Calculated properties

Crystal  Symmetry  Method  Wavenumber of the most intense infrared band [1/cm]  Maximum IR mode intensity [km/mol]  Total IR intensity [km/mol]  Highest longitudinal-optic (LO) polar mode frequency [1/cm]
SnTi₉O₂₀  C2/m  DFT (r2SCAN)  181  13774  66854  797